First-principles data

crystal & case & functional & shortest bond from adsorbate Br to surface Al [Å] & shortest bond from adsorbate H to surface O [Å] \\
\hline
HBr(ads) on bare α-phase Al$_2$O$_3$(0001) & coverage 0.73 per nm², reacted: split into Br (on Al) and H (on O), 1 Br-H bond opened & r²SCAN+rVV10 & 2.28 & 0.97 \\